According to HSE06 on r2SCAN+rVV10 geometries, a freestanding HfO$_2$ membrane with (111) faces and 4 cation layers, derived from the monoclinic P21/c polymorph (bare surfaces) (remark: this method missed its lab check; the k-mesh can miss a band edge) has a depth of the bulk valence band maximum below the average of the two surface vacuum levels of 8.07 eV.

At the one-shot HSE06 on r2SCAN+rVV10 orbitals and geometries level, a free-standing (111) film of 3 cation layers cut from non-polar orthorhombic (Pbcn) Hf0.5Zr0.5O2 (indexed on a 4.9 × 5.7 × 5.2 Å cell, Hf and Zr in alternate planes, bare) (remark: this method missed its lab check; it may have no barrier to the lower form; only metastable; the k-mesh can miss a band edge) shows a depth of the bulk valence band maximum below the higher of the two surface vacuum levels of 8.52 eV and a bulk-referenced ionization potential on the side with the lower vacuum level of 8.42 eV.

At the r2SCAN+rVV10 level, a free-standing (001) film of 4 cation layers cut from antipolar orthorhombic (Pbca) ZrO2 (indexed on a 10.1 × 5.3 × 5.1 Å cell, bare) (remark: the same calculation in HSE06 missed its lab check; it may have no barrier to the lower form; only metastable; the k-mesh can miss a band edge) shows a depth of the bulk valence band maximum below the average of the two surface vacuum levels of 7.31 eV.